DFT results

At the r²SCAN+U level, Cs2 Mn1 O7 P2 (No. 62) shows a shear modulus of 15.0 GPa, a Young's modulus of 39.2 GPa, a Poisson ratio of 0.31, a density of 3.76 g/cm³, a hydrostatic bulk modulus of 31.4 GPa and a universal anisotropy index of 0.98. As measured, it has a density of 3.775 g/cm³ (calculated from X-ray cell).
At the HSE06 level, MnTiO3 (P-1) shows a computed band gap of 3.05 eV.
At the r²SCAN level, V13Mo3 (Amm2) shows a wavelength (dip in reflectance) of 430 nm and a reflectance (dip in reflectance) of 53 %.
According to r²SCAN, Ag2 As1 Cr2 S6 (No. 12) has an electron mass (along b) of 3.5 m_e, an electron mass (along a) of 3.8 m_e and an electron mass (normal to the ab plane) of 9.2 m_e.
According to r²SCAN, Ge2 Mn1 Rh1 Sr1 (No. 119) (remark: metallic, and in good metals electrons carry most of the heat) has a bulk over shear modulus of 1.57, a longitudinal sound speed of 4.63 km/s, a transverse sound speed of 2.71 km/s, a mean sound speed of 3.01 km/s, a Debye temperature of 334 K and a minimum lattice thermal conductivity of 0.78 W/(m K).
At the r²SCAN level, Cs2 Mg5 Sn3 (No. 139) shows a colour CIELAB (L*) of 80, a colour CIELAB (a*) of -4, a colour CIELAB (b*) of 0.00 and a colour CIELAB (C*) of 4.
According to r²SCAN, Lu5Sn3O (P63/mcm) has a nearest neighbours (Lu–O) of 2.49 Å and a nearest neighbours (Lu–Sn) of 2.99 Å.
According to r²SCAN, B4 Mg2 Ru5 (No. 55) has an elastic constant (C44) of 149 GPa, an elastic constant (C55) of 141 GPa and an elastic constant (C66) of 92.5 GPa.
According to r²SCAN, Ag2 Au1 F6 Ga1 (No. 12) has a bulk over shear modulus of 3.17, a longitudinal sound speed of 3.35 km/s, a transverse sound speed of 1.58 km/s, a mean sound speed of 1.77 km/s, a Debye temperature of 219 K and a minimum lattice thermal conductivity of 0.62 W/(m K).
At the r²SCAN level, Ir1 La1 Pd1 Y1 (No. 216) shows a reflectance (450 nm) of 47 %, a reflectance (550 nm) of 47 %, a reflectance (633 nm) of 50 % and a reflectance (650 nm) of 51 %.
According to r²SCAN+U shifted to the HSE06 gap, Co1 F6 K1 Rb2 (No. 12) has a refractive index at long wavelengths of 1.48, an electronic permittivity of 2.18, a refractive index at 589 nm of 1.49, a birefringence at long wavelengths of 0.015, a birefringence at 589 nm of 0.017 and a Abbe number of 48.
According to r²SCAN, B4 Os1 Y1 (No. 55) has an absorption of a small sphere in water (400 to 700 nm) of 10 μm²/μm³ and an absorption of a small sphere in water (700 to 1350 nm) of 6.8 μm²/μm³.
At the r²SCAN shifted to the HSE06 gap level, At1 B12 Fr3 H12 (No. 166) shows an onset of direct absorption at 1 per μm of 4.80 eV, a computed onset above band gap of 0.05 eV, an onset of direct absorption at 10 per μm of 5.78 eV, a direct absorption at 589 nm of 0.00 per μm and an efficiency of an ideal solar cell 0.5 μm thick by direct absorption of 0.0 %.
According to r²SCAN+rVV10, Ag2 Cs1 I4 Tl1 (No. 23) has an electron mass (along c) of 1.5 m_e, an electron mass (along a) of 2.1 m_e and an electron mass (along b) of 2.1 m_e.
At the r²SCAN level, Bi1 O5 Si1 Y1 (No. 61) shows an energy above hull of 0.0 meV/atom, a cohesive energy of 6.00 eV/atom, a density of 6.31 g/cm³ and a formation energy with spin-orbit coupling of -2.786 eV/atom.
At the r²SCAN level, Cd1 Cu1 O4 Pd1 (No. 74) shows an electron density of states mass of 0.46 m_e, an effective density of conduction states at 300 K of 7.8e+18 per cm³, a distance to the next conduction band of its spin of 0.26 eV, a hole mass of 5.8 m_e, a hole density of states mass of 7.8 m_e and an effective density of valence states at 300 K of 5.4e+20 per cm³.